| compound | symmetry | case | theory | remark | result |
|---|---|---|---|---|---|
| 3C-carborundum | F-43m, #216 | S_C center, charge +1, 1 unpaired electron, no free-carrier scattering, 1e20 defects/cm³ | PBEsol (partly with r²SCAN force constants) + T-matrix and Boltzmann transport | the same calculation in r2SCAN missed its lab check on dopants that give free carriers; leaves out scattering by the defect's spin or reorientation | average phonon-defect relaxation rate 1/τ at 2 THz, mass mismatch only 0.040 ns⁻¹; average phonon-defect relaxation rate 1/τ at 3 THz, mass mismatch only 0.23 ns⁻¹; average phonon-defect relaxation rate 1/τ at 4 THz, mass mismatch only 0.86 ns⁻¹; average phonon-defect relaxation rate 1/τ at 6 THz, mass mismatch only 7.5 ns⁻¹; average phonon-defect relaxation rate 1/τ at 8 THz, mass mismatch only 32 ns⁻¹; average phonon-defect relaxation rate 1/τ at 12 THz, mass mismatch only 16 ns⁻¹ |
| IGZO | R3m, #160 | vanadium substitutional on Zn, ordered model, charge +3, no free-carrier scattering, 1e20 defects/cm³ | PBEsol (partly with r²SCAN force constants) + T-matrix and Boltzmann transport | the same calculation in r2SCAN missed its lab check on dopants that give free carriers; the real, disordered material conducts heat much less well | average phonon-defect relaxation rate 1/τ at 1.5 THz, mass mismatch only 0.029 ns⁻¹ |
| corundum-type gallia | - | Mn_Ga center, charge +1, 3 unpaired electrons, no free-carrier scattering, 1e20 defects/cm³ | r²SCAN + T-matrix and Boltzmann transport | this method missed its lab check on dopants that give free carriers; leaves out scattering by the defect's spin or reorientation | average phonon-defect relaxation rate 1/τ at 1.5 THz, mass mismatch only 0.011 ns⁻¹; average phonon-defect relaxation rate 1/τ at 2 THz, mass mismatch only 0.037 ns⁻¹; average phonon-defect relaxation rate 1/τ at 3 THz, mass mismatch only 0.25 ns⁻¹; average phonon-defect relaxation rate 1/τ at 4 THz, mass mismatch only 1.6 ns⁻¹; average phonon-defect relaxation rate 1/τ at 6 THz, mass mismatch only 4.8 ns⁻¹; average phonon-defect relaxation rate 1/τ at 8 THz, mass mismatch only 7.0 ns⁻¹ |
| beta-trisilicon tetranitride | P63/m, #176 | B_Si center, neutral, 1 unpaired electron, 1e20 defects/cm³ | r²SCAN + T-matrix and Boltzmann transport | this method missed its lab check; leaves out scattering by the defect's spin or reorientation; this method makes the pure crystal's conductivity far too high | average phonon-defect relaxation rate 1/τ at 2 THz, mass mismatch only 0.047 ns⁻¹; average phonon-defect relaxation rate 1/τ at 3 THz, mass mismatch only 0.30 ns⁻¹; average phonon-defect relaxation rate 1/τ at 4 THz, mass mismatch only 0.72 ns⁻¹; average phonon-defect relaxation rate 1/τ at 6 THz, mass mismatch only 3.8 ns⁻¹; average phonon-defect relaxation rate 1/τ at 8 THz, mass mismatch only 13 ns⁻¹; average phonon-defect relaxation rate 1/τ at 12 THz, mass mismatch only 22 ns⁻¹ |